{"compound": "SnP", "space_group": "P3̄m1", "method": "revTPSS", "computed electronic band gap [eV]": 0.00}
{"compound": "GaS", "system": "sheet", "method": "GLLB-SC", "computed electronic band gap [eV]": 4.01}